First-principles data

## RbAgO2 (space group Pmmm), F substituting for O, 1 in 16
optB86b-vdW results
remark: doubtful: it includes the strain energy of another functional's geometry
substitution energy: -1.38 eV

## monoclinic Sr2WAgO6 (space group C2/m), Ca_Sr, 1 out of 6
r2SCAN meta-GGA results
substitution energy: 0.09 eV

## chalcopyrite CdGeAs2, Nb_Cd, 1 out of 10
PET-OMat-S (machine-learned potential) results
substitution energy: 1.37 eV

## Sc2ZrN3 (space group P-3m1), Ti substituting for Zr, 1 in 4
PET-MAD-S 1.6 (machine-learned potential) results
substitution energy: 0.22 eV

## triclinic BaCuBiSe3 (space group P-1), Cd_Cu, 1 out of 6
PET-OMat-S (machine-learned potential) results
substitution energy: -0.06 eV

## CsVMo2O8 (space group P-3), W substituting for Mo, 1 in 6
rMS-RPBEl results
remark: doubtful: it includes the strain energy of another functional's geometry
substitution energy: -0.45 eV

## lithium niobite (LiNbO2), Sc_Nb, 1 out of 8
rev-vdW-DF2 results
remark: doubtful: it includes the strain energy of another functional's geometry
substitution energy: -0.76 eV

## C40 CrSi2 (space group P6222), vanadium-for-Si substitution, 1 out of 18
PET-OMat-S (machine-learned potential) results
substitution energy: 0.65 eV

## TiFe2Al5 (space group I4/mmm), Ga substituting for Al (13-fold site), 1 in 20
MACE-MPA-0 (machine-learned potential) results
remark: doubtful: it relaxed to a cell whose proportions differ from the given one's by over 8%
substitution energy: 0.31 eV

## orthorhombic La3Ru (space group Pnma), Pt_Ru, 1 out of 8
DFT (PBEsol) results
substitution energy: -1.62 eV

## Ba3NiO4 (space group R-3c), Co substituting for Ni, 1 in 4
r2SCAN meta-GGA results
remark: doubtful: the run may have ended in a false, metastable or unconverged electronic or spin state
substitution energy: -0.09 eV

## tetragonal PdTeI (space group P42/mmc), S_Te, 1 out of 8
r2SCAN meta-GGA results
substitution energy: 0.29 eV